According to r²SCAN, Hf1 Mn1 Pd6 (P4/mmm) has a unit-cell parameter a of 3.951 Å and a lattice constant c of 7.878 Å. According to r²SCAN, a (010) slab of Au5 Sc1 (around 8 Å in thickness) has a work function of 4.6 eV. At the r²SCAN level, Al2 Cu2 S2 Se1 Te1 (Pm) shows a direction-averaged hole mass mh (harmonic mean) of 0.428 m₀ and an energy of mixing ΔE_mix (reference states: CuAlSTe and CuAlSSe, both in space group Ama2) of 3.766 meV atom⁻¹. At the r²SCAN level, Ga substituting for B in AgBC4N4 (P-43m) (1 in 4) shows a unit-cell parameter a of 5.845 Å, an average bond length at the dopant site (4 nearest neighbors) of 1.948 Å and a relative change in volume per atom of 5.363 %. At the r²SCAN level, a neutral O monovacancy (V_O) (5-fold site) in Ba2 Cu1 O6 W1 (I4/mmm) (30-atom simulation cell, with respect to the elemental phases) shows a formation enthalpy of 3.9 eV. At the GGA-PBEsol level, a neutral Pt-on-Rh antisite defect (Pt_Rh) in Pt1 Rh2 Y5 (Fmmm) (32-atom simulation cell, with respect to the elemental phases) shows a formation enthalpy of -0.8 eV. At the r2SCAN+SOC level, a neutral Cu monovacancy (V_Cu) (4-fold site) in Ag1 Cu3 P4 Sr2 (P4̄m2) (30 atoms/cell) shows a N(E) within ~0.4 eV of EF of 0.378 states/eV per atom. According to GGA-PBEsol, a (001) slab of Al1 Bi1 Te3 (P2₁/m) (21.4 Å thin film) has a work function of 4.1 eV. At the r²SCAN level, Mn2Al5Cd7 (C2) (remark: doubtful: the cell and its end members may not have kept one structure) shows an energy of mixing ΔE_mix (reference states: MnAl₆ and MnCd₆, both in space group Cmcm) of 120.3 meV atom⁻¹. At the HSE level, a Ga-for-Sn substitution (Ga_Sn) (site 1 of 2) in Hf1 Pt2 S10 Sn2 (P3m1) (1/6 substitution) (remark: doubtful: it includes the strain energy of another functional's geometry) shows a substitution energy E_sub of 1.0 eV. At the HSE level, a Cl-for-N substitution (Cl_N) in B2 La1 N1 Rh2 (I4/mmm) (1/5 substitution) shows a substitution energy E_sub of 1.9 eV. At the MS2 level, a neutral Cu-on-Sc antisite in ScNi4Cu (F-43m) (24-atom cell, from the pure elements) (remark: doubtful: it includes the strain energy of another functional's geometry) shows a formation enthalpy of 3.4 eV.